First-principles data

Within HSE, the Bi_{Si} defect in 4H-SiC (4H polytype, hexagonal (h) Si site, charge +1) (remark: from a small supercell, whose images affect the defect strongly) is found to have a distance from Bi to C (the 3 nearest C) of 2.12 Å, a stretching force constant between Bi and C (the 3 nearest C) of 14.4 eV/Å², a distance from Bi to C (the 4th nearest C) of 2.14 Å and a stretching force constant between Bi and C (the 4th nearest C) of 13.4 eV/Å². Within rev-vdW-DF2 with HSE06 band edges, the Pd_{Hf} defect in o-HfO2 (space group Pca21) (with the pure elements as reservoirs) (remark: not checked against measurements) is found to have a formation energy with Fermi level in mid gap of 9.90 eV and a most stable charge with Fermi level in mid gap of -1 e. Within r²SCAN + Boltzmann transport with a constant mean free path, Nb5Se4 (space group I4/m) (r2SCAN structure) (remark: not checked against measurements) is found to have a transverse orbital magnetoresistance Δρ/ρ (averaged over three axes, with field times mean free path at 100 T nm) of 3.3 %, a transverse orbital magnetoresistance Δρ/ρ (averaged over three axes, with field times mean free path at 1000 T nm) of 73 %, a longitudinal orbital magnetoresistance Δρ/ρ (averaged over three axes, with field times mean free path at 100 T nm) of 1.9 % and a longitudinal orbital magnetoresistance Δρ/ρ (averaged over three axes, with field times mean free path at 1000 T nm) of 31 %. Within optB88-vdW//r²SCAN+rVV10, the reaction SiH2I2 → SiH2I* + I* on clean Cu(111) (0.88 nm² cell) (remark: not checked against measurements) is found to have a reaction energy (from the separated reactants to the adsorbed products) of -1.99 eV.